Simulation summary

Task: estimate the r2SCAN result for the (111) face of chromium monogermanide (P2_13) (terminated by half a plane of Ge over Cr).
Answer: work function 4.34 eV

Q: What does r2SCAN give for the (20-21) surface of Y2PtSi3 (P6/mmm) (ending in PtSi3 over 4 Y)?
A: The work function is 3.88 eV.